{"formula": "Ga₃PAs₂", "sg": "P3m1, no. 156", "case": "biaxially strained by +1% in the (0001) plane", "xc": "PBE", "minimum optical phonon frequency ω_min at the Γ point (imaginary modes negative) [cm⁻¹]": 56.44}
{"formula": "FeCoB", "sg": "Amm2, no. 38", "xc": "PET-OMat-S (machine-learned potential)", "minimum optical phonon frequency ω_min at the Γ point (imaginary modes negative) [cm⁻¹]": 154.5}